First-principles data

Zr<sub>3</sub>SiC (Cmcm) / r²SCAN / Fermi-level DOS projected onto Zr 4d orbitals (per eV per Zr atom) 0.71 / Fermi-level DOS projected onto Si 3p orbitals (per eV per Si atom) 0.18 / Fermi-level DOS projected onto C 2p orbitals (per eV per C atom) 0.088